Simulation summary

SCAN+rVV10 run on Au₃AgPt₄W₄ in I4mm (remark: doubtful: it includes the strain energy of another functional's geometry) finished: alloy formation enthalpy from the P4/nmm parent compounds WPtAg and WPtAu = -12.71 meV atom⁻¹